DFT results

Task: estimate the DFT-PBEsol result for Sn₂NiAu in P3m1.
Answer: ΔEf -0.2 eV atom⁻¹

Task: estimate the DFT (LDA) result for Hf3Ta2S6Se4 in P3m1 (remark: doubtful: it includes the strain energy of another functional's geometry).
Answer: ΔEf -1.3 eV atom⁻¹